DFT results

Compound & Space group & System & Functional & Remark & Result \\
\hline
FeP2O4F4 & C2 & - & PBEsol+U+V & - & PBEsol+U+V d-orbital weight at the VBM 40 %; mean U_LR 8.58 eV; metal–ligand Hubbard ⟨V⟩ (LR) 1.97 eV \\
Li3ScBr6 & C2/m & - & r2SCAN & - & formation energy -1.81 eV per atom \\
Li4ZnIrO6 & C2/m & - & r2SCAN & - & largest site-resolved magnetic moment 1.15 Bohr magnetons; magnetisation μ_0M 0.00 T; energy advantage of parallel spin alignment over the best alternative arrangement -25 meV per magnetic atom \\
Ti3Ru4As & P4/mmm & - & r2SCAN & - & elastic shear modulus 105 GPa; Young's modulus E 273 GPa \\
Ac2NiO4 & I4/mmm & transition: Néel & r2SCAN+U fit to orders & - & Curie-Weiss temperature from energy mapping -518 K; width of the magnon spectrum from mapping the energies of magnetic orders onto a spin model 114 meV; spin-wave velocity v_sw from exchange constants fitted to different magnetic orders 47.9 km/s \\
HoPt2Ge2 & P21/c & - & PBE & - & compression modulus 131 GPa \\
Mn6FeRu & R-3m & - & r2SCAN & - & elastic shear modulus 64 GPa; Young's modulus E 160 GPa \\
CsNi2F8 & P2/m & - & r2SCAN+U & the magnetic order is undecided & largest site-resolved magnetic moment 0.95 Bohr magnetons; magnetisation μ_0M 0.07 T; energy advantage of parallel spin alignment over the best alternative arrangement 0.0 meV per magnetic atom \\
OsOF3 & I4/m & - & r2SCAN+rVV10 & - & V/N 12.6 Å^3/atom \\
Pb2TeO5 & C2/c & - & PBE & - & formation energy -1.09 eV per atom \\
Ti3Pt4 & R-3 & - & PBE & - & magnetic moment per atom 0.00 μB per atom \\
Pr5Ru2O12 & C2/m & - & r2SCAN & - & mass density 6.44 g/cm³; energy relative to competing phases -34 meV/atom \\